Simulation summary

compound	space group	case	theory	remark	result
4H-SiC	-	vacancy–N defect pair (VSi–NC), hk pair with h on the C sublattice and k on the Si sublattice, net magnetic moment 2 μB when the charge is -1 and 1 μB when it is -2	r2SCAN	such values missed their lab check	relaxation energy in charge state -1, from the equilibrium geometry of charge state -2 0.29 eV; Huang–Rhys factor in charge state -1, starting from the geometry of charge state -2 3.9; effective phonon frequency ħΩ for charge state -1 in the -1/-2 configuration coordinate diagram 63 meV; relaxation energy in charge state -2, from the equilibrium geometry of charge state -1 0.27 eV; Huang–Rhys factor in charge state -2, starting from the geometry of charge state -1 3.5; effective phonon frequency ħΩ for charge state -2 in the -1/-2 configuration coordinate diagram 65 meV
monoclinic HfO2	P21/c	Nb on Hf's site next to interstitial H, net spin 1 μB at charge +1 and 0 μB at charge 0, in a metastable form at charge +1	HSE06	a lower electronic state was found; such values missed their lab check	relaxation energy in charge state +1, from the equilibrium geometry of charge state 0 2.83 eV; relaxation energy in charge state 0, from the equilibrium geometry of charge state +1 2.37 eV
anatase (TiO2)	-	Mg-for-Ti substitution (MgTi), overall spin moment 1 μB when the defect charge is -1, 0 μB when it is -2	DD-r2SCAN	one charge is never the lowest (negative U); from an extrapolated curve; such values missed their lab check	relaxation energy in charge state -1, from the equilibrium geometry of charge state -2 1.31 eV; Huang–Rhys factor in charge state -1, starting from the geometry of charge state -2 30
Si-I	-	C–Pt defect pair (C(i)–Pt(Si)), net magnetization 1 μB (q = +1), 0 μB (q = 0), metastable geometry for q = 0	DD-r2SCAN	the same atoms are lower as another defect; a lower electronic state was found; such values missed their lab check	relaxation energy in charge state +1, from the equilibrium geometry of charge state 0 0.08 eV; Huang–Rhys factor in charge state +1, starting from the geometry of charge state 0 3.2; effective phonon frequency ħΩ for charge state +1 in the +1/0 configuration coordinate diagram 26 meV; relaxation energy in charge state 0, from the equilibrium geometry of charge state +1 0.08 eV; Huang–Rhys factor in charge state 0, starting from the geometry of charge state +1 3.1; effective phonon frequency ħΩ for charge state 0 in the +1/0 configuration coordinate diagram 27 meV
w-AlN	-	Mo-for-Al substitution (MoAl), overall spin moment 2 μB when the defect charge is +1, 1 μB when it is 0	HISS	the spin is unsure; such values missed their lab check	relaxation energy in charge state +1, from the equilibrium geometry of charge state 0 0.80 eV; Huang–Rhys factor in charge state +1, starting from the geometry of charge state 0 16; effective phonon frequency ħΩ for charge state +1 in the +1/0 configuration coordinate diagram 41 meV; relaxation energy in charge state 0, from the equilibrium geometry of charge state +1 0.80 eV; Huang–Rhys factor in charge state 0, starting from the geometry of charge state +1 16; effective phonon frequency ħΩ for charge state 0 in the +1/0 configuration coordinate diagram 41 meV
α-Al2O3	R-3c	Pt-for-Al substitution (PtAl), overall spin moment 1 μB when the defect charge is +2, 0 μB when it is +1	DD-r2SCAN	such values missed their lab check	relaxation energy in charge state +2, from the equilibrium geometry of charge state +1 1.01 eV; Huang–Rhys factor in charge state +2, starting from the geometry of charge state +1 15; effective phonon frequency ħΩ for charge state +2 in the +2/+1 configuration coordinate diagram 53 meV; relaxation energy in charge state +1, from the equilibrium geometry of charge state +2 1.30 eV; Huang–Rhys factor in charge state +1, starting from the geometry of charge state +2 18; effective phonon frequency ħΩ for charge state +1 in the +2/+1 configuration coordinate diagram 61 meV
InGaZnO4	P2/m	F–Mg defect pair (F(i)–Mg(Zn)), ordered cation arrangement, net magnetization 1 μB (q = 0), 0 μB (q = -1)	HISS	the same atoms are lower as another defect; such values missed their lab check	relaxation energy in charge state 0, from the equilibrium geometry of charge state -1 1.40 eV; Huang–Rhys factor in charge state 0, starting from the geometry of charge state -1 56; effective phonon frequency ħΩ for charge state 0 in the 0/-1 configuration coordinate diagram 22 meV; relaxation energy in charge state -1, from the equilibrium geometry of charge state 0 1.93 eV; Huang–Rhys factor in charge state -1, starting from the geometry of charge state 0 52; effective phonon frequency ħΩ for charge state -1 in the 0/-1 configuration coordinate diagram 35 meV
C	Fd-3m	Zr on C's site, net spin 1 μB at charge +1 and 0 μB at charge 0	HSE06	such values missed their lab check	relaxation energy in charge state +1, from the equilibrium geometry of charge state 0 0.27 eV; Huang–Rhys factor in charge state +1, starting from the geometry of charge state 0 7.4; effective phonon frequency ħΩ for charge state +1 in the +1/0 configuration coordinate diagram 36 meV; relaxation energy in charge state 0, from the equilibrium geometry of charge state +1 0.32 eV; Huang–Rhys factor in charge state 0, starting from the geometry of charge state +1 8.1; effective phonon frequency ħΩ for charge state 0 in the +1/0 configuration coordinate diagram 40 meV
cubic GaAs	-	Rh-for-Ga substitution (RhGa), overall spin moment 1 μB when the defect charge is +1, 2 μB when it is 0	DD-r2SCAN	the spin is unsure; such values missed their lab check	relaxation energy in charge state +1, from the equilibrium geometry of charge state 0 0.12 eV; Huang–Rhys factor in charge state +1, starting from the geometry of charge state 0 8.6; effective phonon frequency ħΩ for charge state +1 in the +1/0 configuration coordinate diagram 13 meV; relaxation energy in charge state 0, from the equilibrium geometry of charge state +1 0.13 eV; Huang–Rhys factor in charge state 0, starting from the geometry of charge state +1 8.8; effective phonon frequency ħΩ for charge state 0 in the +1/0 configuration coordinate diagram 14 meV